Calculated properties

an isolated pair of neutral B and Pt atoms, lowest electronic state found, spin-unrestricted by scalar-relativistic r2SCAN => N_α − N_β at R = 1.1 Å 1, N_α − N_β at R = 1.2 Å 1, N_α − N_β at R = 1.3 Å 1, N_α − N_β at R = 1.4 Å 1, N_α − N_β at R = 1.5 Å 1
gas-phase fragmentation of precursor ion AlCl3(CO)⁺ to product ion AlCl3⁺ and neutral CO by ωB97M-V//ωB97X-D3(BJ) (remark: not checked against measurements) => fragmentation energy at 0 K 1.01 eV
vacuum-separated HfO2 (100) slab containing 8 cation planes and constructed from the tetragonal structure (space group P42/nmc), hkl for a 3.6 × 3.6 × 5.2 Å cell, 1 O_ads (peroxo) per 37 Å² cell per side by LDA on r2SCAN+rVV10 geometries (remark: not checked against measurements; it may have no barrier to the lower form; rough, as the bare film leaves this phase; only metastable) => adsorption energy per O atom as peroxide, relative to the bare film and O2 (negative if favorable) 0.357 eV
alpha-quartz SiO2 (space group P3221, #154), silicon-site zinc, most favourable atomic arrangement for each defect charge by hybrid DFT (HSE06) (remark: not checked against measurements) => trap level E_t − E_v (2-/-) 3.20 eV, pressure coefficient of the energy separation from the VBM up to the (-1/-2) level 1 meV/GPa, d[E_C − ε(-1/-2)]/dP 104 meV/GPa